Calculated properties

| crystal | space group | theory | volume [A^3/atom] |
|---|---|---|---|
| Ba2Si | Pnma | PBEsol | 36 |
| NaAgGaBO₄ | I4̄, #82 | MACE-MPA-0 (machine-learned potential) | 11 |
| Ag₄TeSeS₆ | P1, #1 | PET-MAD-S 1.6 (machine-learned potential) | 23 |
| Na₃Bi₃ZrS₈ | R3̄m, #166 | r2SCAN | 25 |
| MgNi₆As₄ | P6̄m2, #187 | MACE-MPA-0 (machine-learned potential) | 14 |
| CsTiO6I | C2 | SevenNet-l3i5 (machine-learned potential) | 18 |
| Cd₄SnSe₅ | I4/mmm, #139 | PET-MAD-S 1.6 (machine-learned potential) | 24 |
| CaZr₂Ir₂ | Fmmm, #69 | LDA | 21 |